Computed values

Task: estimate the r²SCAN, with faces that a learned potential relaxed and DFT didn't result for KBa2AlO4 (Pnma).
Answer: formation energy of a 5 nm nanoparticle from MLIP-relaxed slabs (no DFT relaxation) -2.701 eV per atom